polar orthorhombic (Pca21) Hf₀.₅Zr₀.₅O₂ with Sr on 6.25% of the cation sites and Nb on 12.5% of the cation sites, stress-free, one quasi-random Hf13Zr13Nb4Sr2O64 cell / r2SCAN+rVV10 / density 7.757 g/cm³ / effective polar phonon frequency 280 cm-1
RuAl (Pm3̄m), randomly distributed substitutional Ni on Ru sites, 2.8 per 100 lattice sites, or 6% of the Ru sites / DFT (PBEsol) / density 7.94 g/cm³ / volume change from the perfect crystal with as many sites (uncertain by 0.5 points or more) -0.4 %
solid Ti2(C11H17)2F6 (C11H17 has SMILES CCc1c(C)c(C)[c-](C)c1C), molecular crystal, space group P21/c, 8 formula units per primitive cell / rev-vdW-DF2 / density 1.467 g/cm³ / lattice constant along the unique axis 17.095 Å
solid Y(bipy)(C6H9O2)3 (C6H9O2 has SMILES CCC(=O)C=C(C)[O-]), molecular crystal, space group P21/c, 4 formula units per primitive cell, hypothetical packing copied from the Er analogue / rev-vdW-DF2 / density 1.428 g/cm³ / lattice constant along the unique axis 22.972 Å
Mo (Im3̄m), randomly distributed substitutional Ga on Mo sites, 3.0 per 100 lattice sites / DFT (PBEsol) / density 10.4 g/cm³ / volume change from the perfect crystal with as many sites (uncertain by 0.5 points or more) -0.2 %
CoAl (Pm3̄m), site-exchange disorder, long-range order parameter 0.75, where 1 is ordered and 0 random, begun with parallel moments / DFT (PBEsol) (remark: from only two cells) / density 6.19 g/cm³ / volume change from the perfect crystal with as many sites (uncertain by 0.5 points or more) 2.8 %
P21/c monoclinic phase of HfO₂ with La dopants on 6.25% of cation sites and P co-dopants on 6.25%, stress-free, one quasi-random Hf28La2P2O64 cell / r2SCAN+rVV10 / density 9.357 g/cm³ / effective polar phonon frequency 326 cm-1
CuAl₂ (I4/mcm), F atoms dispersed at random in the lattice interstices, 2.9 per 100 lattice sites / DFT (PBEsol) / density 4.45 g/cm³ / volume change from the perfect crystal with as many sites (uncertain by 0.5 points or more) 2.4 %
crystalline FeMn₂(CO)₁₄, molecular crystal, space group C2/m, 2 formula units per primitive cell / rev-vdW-DF2 / density 1.943 g/cm³ / lattice constant along the unique axis 14.315 Å / lowest optical phonon wavenumber at Γ 21 cm-1
a-Ni₆₀Al₁₅N₂₅, melt-quenched, begun with parallel moments / DFT (PBEsol) (remark: some light atoms bonded to each other; a learned potential made the glass) / density 6.76 g/cm³
solid Al3Dy(Me)12, molecular crystal, space group P21/c, 8 formula units per primitive cell / rev-vdW-DF2 / density 1.405 g/cm³ / lattice constant along the unique axis 17.381 Å
Sc₂Al (P6₃/mmc), randomly distributed substitutional Al on Sc sites, 5.9 per 100 lattice sites, or 9% of the Sc sites / DFT (PBEsol) / density 3.11 g/cm³ / volume change from the perfect crystal with as many sites (uncertain by 0.5 points or more) -2.0 %
tetragonal (P42/nmc) Hf0.5Zr0.5O2 with Sr on 6.25% of the cation sites and W on 6.25% of the cation sites, stress-free, one quasi-random Hf14Zr14Sr2W2O64 cell / r2SCAN+rVV10 (remark: the tetragonal cell is distorted, and is tetragonal only on average) / density 8.110 g/cm³ / effective polar phonon frequency 216 cm-1
polar orthorhombic (Pca21) Hf0.5Zr0.5O2 with Ba on 6.25% of the cation sites and compensating vacancies on 3.12% of the O sites, (001) film at 0% biaxial strain, one quasi-random Hf15Zr15Ba2O62 cell / r2SCAN+rVV10 / density 8.073 g/cm³ / effective polar phonon frequency 296 cm-1
solid Co2(C8H17N2)4 (C8H17N2 has SMILES CC[N-]C(C)=NC(C)(C)C), molecular crystal, space group P21/c, 4 formula units per primitive cell / rev-vdW-DF2 / density 1.251 g/cm³ / lattice constant along the unique axis 16.693 Å
tetragonal P42/nmc HfO₂ with Sc and V substituting 3.12% and 3.12% of the cations, respectively, stress-free, one quasi-random Hf30ScVO64 cell / r2SCAN+rVV10 / density 10.183 g/cm³
solid Zr(C6H6NO)2(OtBu)2 (C6H6NO has SMILES [O-]Cc1ccccn1), molecular crystal, space group P21/c, 8 formula units per primitive cell, hypothetical packing copied from the Ti analogue / rev-vdW-DF2 / density 1.354 g/cm³ / lattice constant along the unique axis 18.011 Å
solid Os2(C5H4Me)2(CO)4, molecular crystal, space group P21/c, 2 formula units per primitive cell, hypothetical packing copied from the Ru analogue / rev-vdW-DF2 / density 2.857 g/cm³ / lattice constant along the unique axis 11.875 Å / lowest optical phonon wavenumber at Γ 16 cm-1
wurtzite-type Al₀.₆₇Sc₀.₃₃N doped with hafnium on 8.33% of the cation sites and carbon on 8.33% of the anion sites, stress-free, one quasi-random Al28Sc16Hf4C4N44 cell / r2SCAN+rVV10 / density 4.151 g/cm³ / effective polar phonon frequency (perpendicular to c) 600 cm-1 / effective polar phonon frequency (along c) 438 cm-1
NiAl (Pm3̄m), randomly distributed substitutional F on Ni sites, 6.1 per 100 lattice sites, or 12% of the Ni sites / DFT (PBEsol) (remark: many defects may have changed form on relaxing) / density 5.62 g/cm³ / volume change from the perfect crystal with as many sites (uncertain by 0.5 points or more) 2.1 %
solid Dy(C11H24N3)(C5H5)2 (C11H24N3 has SMILES CC(C)[N-]C(=NC(C)(C)C)NC(C)C), molecular crystal, space group Pbca, 8 formula units per primitive cell / rev-vdW-DF2 / density 1.547 g/cm³ / shortest lattice constant 10.908 Å / middle lattice constant 14.894 Å / longest lattice constant 25.959 Å
Ru (P6₃/mmc), randomly distributed substitutional Pt on Ru sites, 12.0 per 100 lattice sites / DFT (PBEsol) / density 13.9 g/cm³ / volume change from the perfect crystal with as many sites (uncertain by 0.5 points or more) 1.5 %
Al (Fm-3m), randomly placed Hf atoms on Al sites, 12.0 per 100 lattice sites / DFT (PBEsol) / density 4.46 g/cm³ / volume change from the perfect crystal with as many sites (uncertain by 0.5 points or more) 3.8 %
Cu (Fm3̄m), randomly distributed substitutional Ar on Cu sites, 2.9 per 100 lattice sites / DFT (PBEsol) (remark: the lattice partly rebuilt itself on relaxing; a cell changed shape, which a film might not allow) / density 8.86 g/cm³ / volume change from the perfect crystal with as many sites (uncertain by 0.5 points or more) 4.6 %